DFT results

1. a-In-Ga-O (In:Ga = 1:5) containing an O_i defect: HISS (remark: a learned potential made the glass; not checked against measurements, and a related check on crystals missed) transition energy E(0/-2), standard deviation over sites 0.23 eV, site-to-site spread (1σ) in the (0/-2) defect level position above Ev 0.25 eV
2. interstitial H in amorphous In-Ga-Zn oxide (In:Ga:Zn = 1:2:1): hybrid DFT (HSE06) (remark: a learned potential made the glass; not checked against measurements; the RPA puts such levels lower in energy) σ[ε(+1/-1)] over sites (q = -1: hydride only) 0.25 eV
3. substitutional N at the O site in a-InGaZnO with In:Ga:Zn = 3:2:1: DD-PBE0 (remark: a learned potential made the glass; not checked against measurements, and a related check on crystals missed) transition energy E(+1/-1), standard deviation over sites 0.26 eV, site-to-site spread (1σ) in the (+1/-1) defect level position above Ev 0.26 eV
4. substitutional N at the O site in a-InGaZnO with In:Ga:Zn = 5:1:3: hybrid DFT (HSE06) (remark: a learned potential made the glass; not checked against measurements, and a related check on crystals missed; a single hole may be bound too weakly) transition energy E(+1/0), standard deviation over sites 0.36 eV, transition energy E(0/-1), standard deviation over sites 0.48 eV, site-to-site spread (1σ) in the (+1/0) defect level position above Ev 0.32 eV, site-to-site spread (1σ) in the (0/-1) defect level position above Ev 0.48 eV